crystal & space group & theory & computed E_g (direct) [eV] \\
\hline
CsAuF6 (cesium hexafluoroaurate) & R-3 & hybrid DFT (HSE06) & 4.57 \\